Calculated properties

Task: estimate the PBEsol result for ordered CsI0.5Cl0.5 (P4/mmm, No. 123) (remark: doubtful: the cell and its end members may not have kept one structure).
Answer: energy of mixing ΔE_mix (reference states: CsCl and CsI, both in space group Pm-3m) 44.17 meV/atom